DFT results

## W(110) with its terrace covered by 3.5 F per nm², etch step *WF2 + *F → WF3(g) (the W is an adatom, and takes F from the terrace), 1.13 nm² slab cell
rev-vdW-DF2//r²SCAN+rVV10 results
remark: not checked against measurements; the open-shell product is less sure
overall reaction energy to the desorbed products: 5.50 eV
E_des(product): 4.60 eV
desorption energy of the gaseous product relative to its most stable adsorbed state found: 5.40 eV

## titanium at the coincidence-site-lattice interface between copper (111) and titanium-terminated TiN(111), one solute per 0.66 nm² of interface, lattice-matched at 4:3 surface cells with a 30° twist, mismatch strain of -2.4% and -2.4% taken up by TiN
r2SCAN results
remark: this method missed its lab check; an idealized interface, with no sites tried inside the TiN; the conductor would break within itself first
solute-induced change in the work of separation per solute atom in the Rice-Wang model, solute on the TiN side after fracture (negative = embrittling): 0.69 eV
solute effect on work of separation, ΔW_sep per unit area, solute on the TiN cleavage surface: 0.17 J/m^2

## gas-phase reaction AlMe2(OiPr) → AlHMe2 + Me2CO
ωB97M(2)//PBE0-D3(BJ) results
remark: not checked against measurements; the saddle lies below the separated products
ΔH‡ (298 K), one step: 137.6 kJ mol⁻¹

## Zr-substituted perovskite SrTiO3 (1 Zr on Ti sites per 8 formula units), stress-free, space group R3
DD-PBE0 on r²SCAN+rVV10 geometries results
remark: not checked against measurements
calculated VBM–CBM gap: 3.81 eV

## PdBe5 [F-43m]
r2SCAN results
lattice constant a: 5.976 angstrom
expt.: a = 5.98 Å (C15, ordered)

## cubic CoSi2 [No. 225], Re-for-Co substitution
r2SCAN results
relaxation volume V_rel calculated with a supercell of 192 lattice sites: 9.7 Å3
shortest defect–Si distance: 2.35 angstrom
displacement of the Re defect atom from its site center: 0.44 angstrom
QTAIM charge of the Re defect atom: -1.37 e

## the gas-phase dissociative electron attachment e⁻ + CH2NMe2 → MeN=CH2 + CH3⁻, parent molecule: dimethylaminomethyl radical
B2GP-PLYP-D3(BJ)//ωB97X-D3(BJ) results
remark: not checked against measurements
0 K thermochemical threshold energy: 0.85 eV

## tetragonal MoSi2 [No. 139], C11b, compression ∥ [110], all other σ_ij = 0
r2SCAN results
remark: past the first instability in r2SCAN
smallest eigenvalue ρv² of the acoustic tensor under 16% compressive strain: 75.0 GPa

## aqueous cleavage of the Si-Si bond of SiH3-SiH3 (a cluster model of silicon) by OH⁻ with N(CH3)4⁺, microsolvated by 3 additional H2O, c(preassociated etchant) = 1 mol/L, associative path
PBE0-D3(BJ)/SMD//B3LYP-D4 results
remark: this method missed its lab check
ΔG‡ at 25 °C (maximum rise in G from the reactants or any prior minimum): 44.4 kJ mol⁻¹
log10 of the per-bond transition state theory rate in s⁻¹ at 25 °C with 1 M preformed etchant complex: 5.0

## W at the Mo(110)/TaN(0001) coincidence interface with N-terminated WC-type TaN, one solute per 1.05 nm² of interface, lattice-matched at 15:14 surface cells with a 0.4° twist, mismatch strain of 1.4% and -0.7% taken up by TaN
r2SCAN results
remark: this method missed its lab check; an idealized interface, with no sites tried inside the TaN; may not be fully relaxed; the fracture surfaces are metastable
solute-induced change in the work of separation per solute atom in the Rice-Wang model, solute on the TaN side after fracture (negative = embrittling): -0.57 eV
solute effect on work of separation, ΔW_sep per unit area, solute on the TaN cleavage surface: -0.09 J/m^2

## β-Si3N4(0001) with 6.0 NH2/nm² and 6.0 NH/nm², band of the rock of NH2 bonded to Si (3 modes per cell) at the reacting site before the step N-H* + HfCp(NMe2)3 → N-Hf(C5H5)(NMe2)2* + HNMe2, 1.5 nm² per periodic cell
PBEsol results
remark: such values missed their lab check in r2SCAN+rVV10
mean harmonic wavenumber weighted by IR intensity: 869 cm-1

## one excess Li atom in hydrogenated a-SiCN at 21 at.% H, +1 charge state, average over supercells
r²SCAN+rVV10 on r²SCAN geometries results
remark: not checked against measurements; the glass is a bond-switching model; the guest binds to a flaw of the glass in some cells
ΔE‡ for 10 Å migration from the lowest-energy site: 1.36 eV